First-principles data

With DFT (PBEsol), we obtain for orthorhombic BrCl2Cs3 in Immm (-1.2% uniaxial strain parallel to [100]) a total energy per atom referenced to zero strain of 0.265 meV/atom and a longitudinal stress in uniaxial tension (+) or compression (−) of -0.141 GPa.

With PET-OMat-S (machine-learned potential), we obtain for hexagonal ZrWN2 (zirconium tungsten nitride) in P-6 (-3% (0001) biaxial strain, out-of-plane dimension fixed) a total energy per atom referenced to zero strain of 45.81 meV/atom and a mean in-plane stress (negative in compression) of -21.67 GPa.

Calculations on wurtzite magnesium telluride ((10-10) biaxial strain, ε = +3%) with PET-MAD-S 1.6 (machine-learned potential) yield a total energy per atom referenced to zero strain of 10.15 meV/atom and a mean in-plane stress (negative in compression) of 1.599 GPa.

With MACE-MPA-0 (machine-learned potential), we obtain for orthorhombic ditungsten carbide ((001) biaxial strain, ε = -0.8%) a total energy per atom referenced to zero strain of 2.713 meV/atom and a mean in-plane stress (negative in compression) of -4.315 GPa.

With SevenNet-0 (machine-learned potential), we obtain for cubic Al3BSb4 in P-43m (-2% uniaxial strain parallel to [001]) a total energy per atom referenced to zero strain of 0.878 meV/atom and a longitudinal stress in uniaxial tension (+) or compression (−) of -0.498 GPa.

Calculations on tetragonal Fe2Co3Ni3 intermetallic in P4mm (+1% uniaxial strain parallel to [001]) with MACE-MPA-0 (machine-learned potential) yield a total energy per atom referenced to zero strain of 0.463 meV/atom and a longitudinal stress in uniaxial tension (+) or compression (−) of 1.355 GPa.

Calculations on trigonal B2NP in P3m1 (-1% uniaxial strain parallel to [1-100]) with BLYP yield a total energy per atom referenced to zero strain of 1.143 meV/atom and a longitudinal stress in uniaxial tension (+) or compression (−) of -3.904 GPa.

With rigid-ion Morse (force field), we obtain for cubic ordered Ba0.5Sr0.5ZrO3 in Fm-3m (strained +2.25% in shear between [110] and [001]) a total energy per atom referenced to zero strain of 1.788 meV/atom and a shear stress σs of 1.747 GPa.

Calculations on 10H-SiC in P3m1 (-1.2% uniaxial strain along [0001]) with EDIP (force field) yield a total energy per atom referenced to zero strain of 1.898 meV/atom and a longitudinal stress in uniaxial tension (+) or compression (−) of -4.899 GPa.

With r2SCAN+D3(BJ), we obtain for trigonal Te in P3121 (-1.5% uniaxial strain along [11-20]) a total energy per atom referenced to zero strain of 0.554 meV/atom and a longitudinal stress in uniaxial tension (+) or compression (−) of -0.322 GPa.

With SevenNet-l3i5 (machine-learned potential), we obtain for monoclinic Au10CdSn intermetallic in C2 ((001) biaxial strain, ε = -0.75%) a total energy per atom referenced to zero strain of 0.377 meV/atom and a mean in-plane stress (negative in compression) of -0.405 GPa.

With DFT (PBEsol), we obtain for trigonal ordered Sn0.875Si0.125 in P3m1 (+1.5% (0001) biaxial strain, out-of-plane dimension fixed) a total energy per atom referenced to zero strain of 4.770 meV/atom and a mean in-plane stress (negative in compression) of 1.510 GPa.

Calculations on rutile germania in P42/mnm ((001) biaxial strain, ε = -1.5%) with DFT (PBE) yield a total energy per atom referenced to zero strain of 4.852 meV/atom and a mean in-plane stress (negative in compression) of -5.089 GPa.

Calculations on SnGeSi4N8 in Pm (+1% biaxial strain in the (001) plane, other dimensions held) with GFN1-xTB (tight binding) yield a total energy per atom referenced to zero strain of 2.506 meV/atom and a mean in-plane stress (negative in compression) of 3.369 GPa.

Calculations on Zr2SnPtS8 in C2/m (+1.2% biaxial strain in the (100) plane) with PET-OMAD-S (machine-learned potential) yield a total energy per atom referenced to zero strain of 1.422 meV/atom and a mean in-plane stress (negative in compression) of 0.870 GPa.

With vdW-DF-C09, we obtain for rhombohedral AlBSb2 in R3m (+1% (0001) biaxial strain, out-of-plane dimension fixed) a total energy per atom referenced to zero strain of 2.247 meV/atom and a mean in-plane stress (negative in compression) of 1.444 GPa.

With CHGNet 0.3.0 (machine-learned potential), we obtain for β-dimolybdenum nitride (ε = +2% along [001], all other strain components zero) a total energy per atom referenced to zero strain of 5.169 meV/atom and a longitudinal stress in uniaxial tension (+) or compression (−) of 5.944 GPa.

Calculations on monoclinic ordered Ge0.75Si1.25C in Pm ((100) biaxial strain, ε = +1.2%) with MACE-MPA-0 (machine-learned potential) (remark: doubtful: it relaxed to a cell whose proportions differ from the given one's by over 8%) yield a total energy per atom referenced to zero strain of 1.384 meV/atom and a mean in-plane stress (negative in compression) of 1.367 GPa.

Calculations on 4H-germanium carbide in P63mc ((0001) biaxial strain, ε = -1%) with DFT-LDA yield a total energy per atom referenced to zero strain of 3.892 meV/atom and a mean in-plane stress (negative in compression) of -5.559 GPa.

With MACE-MPA-0+D3(BJ) (machine-learned potential), we obtain for monoclinic ordered Sb2S1.5Te1.5 in C2/m ((001) biaxial strain, ε = +2%) a total energy per atom referenced to zero strain of 2.904 meV/atom and a mean in-plane stress (negative in compression) of 0.781 GPa.

Calculations on trigonal ordered In0.75Ga0.25N in P3m1 ((10-10) biaxial strain, ε = +3.6%) with vdW-DF-cx yield a total energy per atom referenced to zero strain of 25.61 meV/atom and a mean in-plane stress (negative in compression) of 7.502 GPa.

Calculations on 1T-tin diselenide (ε = +1.5% along [1-100], all other strain components zero) with r2SCAN+rVV10 yield a total energy per atom referenced to zero strain of 1.921 meV/atom and a longitudinal stress in uniaxial tension (+) or compression (−) of 1.615 GPa.

Calculations on MgHgSe2 in R3m (-1.6% biaxial strain in the (0001) plane) with vdW-DF-C09 yield a total energy per atom referenced to zero strain of 3.343 meV/atom and a mean in-plane stress (negative in compression) of -1.210 GPa.

With B3LYP, we obtain for hexagonal ordered Sn0.5Si0.5C in P63mc (-1% uniaxial strain parallel to [0001]) (remark: doubtful: it includes the strain energy of another functional's geometry) a total energy per atom referenced to zero strain of 1.961 meV/atom.